Simulation summary

We ran r2SCAN on a sheet of Mo2SSeTe2 (remark: doubtful) and found that its valence band maximum below the vacuum level is 5.35 eV.
We ran PBEsol on the (11-20) facet of GaAl<sub>4</sub>N<sub>2</sub>As<sub>3</sub> (R3m, No. 160) (film thickness 7.3 Å) (remark: doubtful: the cells may differ in a second way, such as a distortion that only some of them made, so their differences needn't come from the stated change) and found that its valence band maximum below the vacuum level is 5.05 eV.
When the (010) surface of NaMoO3F (P21/m) (7.4 Å film) is calculated with MS2, the valence band maximum below the vacuum level is 8.31 eV.
We ran PBEsol on the (10-11) facet of Ti<sub>2</sub>SnO<sub>6</sub> (P-31m, No. 162) (film thickness 12.4 Å) and found that its valence band maximum below the vacuum level is 7.37 eV.